Simulation summary

Q: What does r²SCAN+rVV10 give for SrTe(100) on hexagonal MoS2(0001)?
A: The work of separation is 0.34 J/m², the shortest distance across is 3.40 Å and the interface dipole is -0.23 eV.

Q: What does r²SCAN+rVV10 give for the Be(0001)/polar orthorhombic hafnia-structured ZrO2(110) interface?
A: The spacing is 1.50 Å.